Calculated properties

According to DFT-r2SCAN, Ni5CuZn3 (P-62m, no. 189) has a bare Drude plasma energy of 5.24 eV, a smallest eigenvalue of the unscreened plasma frequency tensor of 4.92 eV, a lowest-energy plasmon of 13.38 eV, a plasmonic quality factor −ε1/ε2 at 633 nm of 0.59, a solar absorptance αs (opaque) of 36 % and a visible light transmission (VLT) through a 10 nm film of 31 %.
At the DFT-r2SCAN level, Sc4IrIn3 (P4/mmm) shows a bare Drude plasma energy of 3.37 eV, a smallest eigenvalue of the unscreened plasma frequency tensor of 2.66 eV, a lowest-energy plasmon of 12.67 eV, a solar absorptance αs (opaque) of 47 %, a visible light transmission (VLT) through a 10 nm film of 26 % and a hyperbolic bandwidth of 0.00 eV.
At the DFT-r2SCAN level, SrTaIr2Al (I-4m2, no. 119) shows a bare Drude plasma energy of 3.32 eV, a smallest eigenvalue of the unscreened plasma frequency tensor of 3.22 eV, a lowest-energy plasmon of 15.03 eV, a solar absorptance αs (opaque) of 48 %, a visible light transmission (VLT) through a 10 nm film of 28 % and a hyperbolic bandwidth of 0.00 eV.
At the r2SCAN+rVV10 level, Sr2Au2Sb (C2/m, no. 12) shows a bare Drude plasma energy of 2.31 eV, a smallest eigenvalue of the unscreened plasma frequency tensor of 1.23 eV, a lowest-energy plasmon of 11.44 eV, a solar absorptance αs (opaque) of 57 %, a visible light transmission (VLT) through a 10 nm film of 33 % and a hyperbolic bandwidth of 0.07 eV.
At the DFT-r2SCAN level, Rh2HfGa (P4/mmm) shows a bare Drude plasma energy of 4.39 eV, a smallest eigenvalue of the unscreened plasma frequency tensor of 2.82 eV, a lowest-energy plasmon of 17.10 eV, a solar absorptance αs (opaque) of 50 %, a visible light transmission (VLT) through a 10 nm film of 23 % and a hyperbolic bandwidth of 0.00 eV.
According to DFT-r2SCAN, Cu2Au8Zn (C2/m, no. 12) has a bare Drude plasma energy of 7.84 eV, a smallest eigenvalue of the unscreened plasma frequency tensor of 7.64 eV, a plasmonic quality factor −ε1/ε2 at 633 nm of 2.0, a solar absorptance αs (opaque) of 21 %, a visible light transmission (VLT) through a 10 nm film of 47 % and a hyperbolic bandwidth of 0.00 eV.
At the DFT-r2SCAN level, CuAu6Ga (I4/mmm, no. 139) shows a bare Drude plasma energy of 7.48 eV, a smallest eigenvalue of the unscreened plasma frequency tensor of 6.57 eV, a plasmonic quality factor −ε1/ε2 at 633 nm of 2.7, a solar absorptance αs (opaque) of 22 %, a visible light transmission (VLT) through a 10 nm film of 47 % and a hyperbolic bandwidth of 0.00 eV.
At the DFT-r2SCAN level, Ni2RhZnN (P4/mmm) shows a bare Drude plasma energy of 4.37 eV, a smallest eigenvalue of the unscreened plasma frequency tensor of 4.16 eV, a lowest-energy plasmon of 7.98 eV, a plasmonic quality factor −ε1/ε2 at 633 nm of 0.06, a solar absorptance αs (opaque) of 47 % and a visible light transmission (VLT) through a 10 nm film of 37 %.
According to DFT-r2SCAN, Hf2Ni2Pt (P4/mbm, no. 127) has a bare Drude plasma energy of 4.27 eV, a smallest eigenvalue of the unscreened plasma frequency tensor of 3.49 eV, a lowest-energy plasmon of 14.92 eV, a plasmonic quality factor −ε1/ε2 at 633 nm of 0.11, a solar absorptance αs (opaque) of 42 % and a visible light transmission (VLT) through a 10 nm film of 31 %.
At the DFT-r2SCAN level, Pd5AlSb (P4/mmm, no. 123) shows a bare Drude plasma energy of 3.53 eV, a smallest eigenvalue of the unscreened plasma frequency tensor of 3.12 eV, a plasmonic quality factor −ε1/ε2 at 633 nm of 0.53, a solar absorptance αs (opaque) of 34 %, a visible light transmission (VLT) through a 10 nm film of 20 % and a hyperbolic bandwidth of 0.00 eV.
According to DFT-r2SCAN, La3Au2Si3 (Cmcm, no. 63) has a bare Drude plasma energy of 2.10 eV, a smallest eigenvalue of the unscreened plasma frequency tensor of 1.65 eV, a lowest-energy plasmon of 13.13 eV, a solar absorptance αs (opaque) of 51 %, a visible light transmission (VLT) through a 10 nm film of 29 % and a hyperbolic bandwidth of 0.00 eV.
At the DFT-r2SCAN level, Ti3Pd2Pt3 (Immm, no. 71) shows a bare Drude plasma energy of 3.35 eV, a smallest eigenvalue of the unscreened plasma frequency tensor of 1.43 eV, a lowest-energy plasmon of 12.23 eV, a solar absorptance αs (opaque) of 46 %, a visible light transmission (VLT) through a 10 nm film of 19 % and a hyperbolic bandwidth of 0.16 eV.
At the r2SCAN+U level, Sr4NiFe3O12 (Im-3m) shows a bare Drude plasma energy of 3.28 eV, a lowest-energy plasmon of 4.32 eV, an above-plasmon transparency window width of 0.00 eV, a solar absorptance αs (opaque) of 62 %, a visible light transmission (VLT) through a 10 nm film of 59 % and an average interband ε₂ between 800 and 2500 nm of 7.2.
At the DFT-r2SCAN level, BaNi5 (P6/mmm, no. 191) shows a bare Drude plasma energy of 3.77 eV, a smallest eigenvalue of the unscreened plasma frequency tensor of 3.60 eV, a lowest-energy plasmon of 16.92 eV, a plasmonic quality factor −ε1/ε2 at 633 nm of 0.29, a solar absorptance αs (opaque) of 40 % and a visible light transmission (VLT) through a 10 nm film of 25 %.
According to DFT-r2SCAN, Y3NbPt12 (P4/mmm, no. 123) has a bare Drude plasma energy of 3.46 eV, a lowest-energy plasmon of 12.90 eV, a solar absorptance αs (opaque) of 43 %, a visible light transmission (VLT) through a 10 nm film of 12 %, a hyperbolic bandwidth of 0.00 eV and an average interband ε₂ between 800 and 2500 nm of 22.
At the DFT-r2SCAN level, La2YAu (Imm2, no. 44) shows a bare Drude plasma energy of 2.93 eV, a smallest eigenvalue of the unscreened plasma frequency tensor of 2.63 eV, a lowest-energy plasmon of 10.88 eV, a plasmonic quality factor −ε1/ε2 at 633 nm of 0.29, a solar absorptance αs (opaque) of 37 % and a visible light transmission (VLT) through a 10 nm film of 25 %.